Computed values

a-InGaZnO4 (cooling rate 3 K/ps), O atom (neighbours In at 2.16 Å (which has 6 O), In at 2.18 Å (6 O), In at 2.19 Å (6 O); 3.76 Å from the defect) at an O vacancy (charge 0; the missing O was bonded to 2 Ga and 1 Zn; nearest metals Zn at 1.4 Å, Ga at 1.6 Å, Ga at 2.6 Å, Ga at 3.2 Å and Zn at 3.5 Å), spectral broadening 1 eV, measured ZnO peak used as the energy calibration standard by LAK with a full core hole on r2SCAN geometries (remark: not checked against measurements; a learned potential made the glass) → O K-edge absorption cross section at the 1st of 2 peaks 1.08 Mb, σ_abs at O K-edge peak 2 of 2 0.76 Mb